* monoclinic Au₂CdSiS₂Se₂ [C2, no. 5]: DFT-r2SCAN formation energy -0.36 eV/atom
* rhombohedral cobalt zirconium oxide (CoZrO₃) [R-3, no. 148]: rigid-ion Morse (force field) shear modulus (Hill average) 54.60 GPa, Young's modulus (Hill average) 145.3 GPa, elastic constant C11 274.3 GPa, elastic constant C12 115.8 GPa, elastic constant C13 82.91 GPa, elastic constant C33 200.2 GPa
* HgSnGaF6 [P3]: rev-vdW-DF2 density of states within about 0.2 eV of the Fermi level 0.355 states/eV per atom
* trigonal intermetallic Mn₂Co₃Al [P-3m1, no. 164]: DFT-PBEsol volume 11.1 Å³/atom
* monoclinic Ti₆C₃N₂ [C2/m, no. 12], (010) in-plane biaxial strain of -1%: GFN1-xTB (tight binding) energy relative to the unstrained cell 2.159 meV/atom, mean in-plane stress, positive in tension -3.917 GPa
* tetragonal intermetallic Ti₃TaRu₃Co [P4mm, no. 99]: TM magnetic moment 0.20 μB/atom
* trigonal Ga₃AlSe₂S₂ [P3m1, no. 156]: DFT-r2SCAN computed band gap 1.76 eV
* orthorhombic tantalum tungsten boride (TaW₂B₄) [Immm, no. 71]: DFT-r2SCAN computed band gap 0.00 eV
* cubic manganese cobalt germanide (MnCo₂Ge) [Fm-3m, no. 225], (001) in-plane biaxial strain of -3%: DFT-HSE06 magnetic moment 1.32 μB/atom [expt.: unstrained MnCo2Ge (L21, Fm-3m): saturation moment per atom = 1.28 μB (spontaneous magnetisation at 4.2 or 5 K)]
* cubic intermetallic ScLi₄Sn [F-43m, no. 216]: DFT-r2SCAN volume 18.0 Å³/atom
* HfS3 [Cmcm], -1% biaxial strain in the (010) plane: HSE06+D3 computed band gap 1.75 eV [expt.: unstrained HfS3 (ZrSe3 type, P21/m): optical gap = 2.8 eV (optical absorption)]
* rhombohedral cesium potassium gold arsenide (Cs₃K₂AuAs₂) [R-3m, no. 166]: PET-OMat-S (machine-learned potential) bulk modulus 16 GPa
* monoclinic Y₆CP₂S₃ [C2/m, no. 12], shear strain of +1.5% between the [100] and [010] directions: DFT-r2SCAN mean distance to the nearest neighbour 2.671 Å, shortest distance from S to its first shell of neighbours 2.763 Å, longest distance from S to its first shell of neighbours 2.981 Å
* rhombohedral intermetallic Cu₆Sn [R-3m, no. 166], with the lattice vectors of Cu₆Ge: DFT-PBEsol density of states within about 0.2 eV of the Fermi level 0.277 states/eV per atom
* monoclinic In₄PbGe₃Te₄ [Pm, no. 6], +2.25% equibiaxial strain in (001), other strain components zero: BEEF-vdW energy relative to the unstrained cell 6.939 meV/atom, mean in-plane stress, positive in tension 1.363 GPa
* tetragonal K₃RbCl₈F₄ [I4/mmm, no. 139]: DFT-PBEsol volume 24.7 Å³/atom
* monoclinic Ti₂AsPSe₈ [C2/m, no. 12], (001) in-plane biaxial strain of -2.4%: r²SCAN+D3(BJ) volume 21.5 Å³/atom
* LaMg5 [F-43m]: BEEF-vdW volume 26.3 Å³/atom
* monoclinic intermetallic CoPtAl₂ [P2₁, no. 4], -0.75% [100] uniaxial strain: DFT-HSE06 computed band gap 0.00 eV
* tetragonal intermetallic Nb₂Co₄AlGa [I-4m2, no. 119]: DFT-r2SCAN volume 12.7 Å³/atom
* Cs3RbSe2 [Fmmm]: HISS+SOC (remark: doubtful: it includes the strain energy of another functional's geometry) energy relative to the P-4m2 order -0.864 meV/atom
* Ti7Mn2 [C2/m]: DFT-r2SCAN lattice constant a 10.07 Å, lattice constant b 3.040 Å, lattice constant c 9.599 Å, density 5.315 g/cm³, mean distance to the nearest neighbour 2.526 Å, β of the conventional cell 109.0 °
* UBi2O6 [P-3m1]: DFT-r2SCAN computed smallest direct gap 1.883 eV
* tetragonal intermetallic Ti₃MoRu₃Co [P4mm, no. 99]: DFT-HSE06 density of states within about 0.2 eV of the Fermi level 0.287 states/eV per atom, spin polarisation near the Fermi level 9.39 %, largest spin moment on one atom 1.974 μB